Crystal  Symmetry  System  Functional  Computed bandgap [eV]
PtCaGeSi2  Fmm2  -  hybrid DFT (HSE06)  0.00
Mo2W2Si7Ge  I4mm  P = 3 GPa  hybrid DFT (HSE06)  0.00
CaOCl  C2/m  -  DD-r²SCANH  7.41
RhBaSi3  I4mm  -  hybrid DFT (HSE06)  0.00